DFT results

Crystal & Case & Method & Remark & Energy of the segregated solute minus that of the solute on an interstitial site in bulk Ru [eV] \\
\hline
N at the (10-13)[1-210] symmetric tilt grain boundary in hcp Ru & most stable interstitial site, one solute atom per 0.67 nm² & r2SCAN & this method missed its lab check & -1.35 \\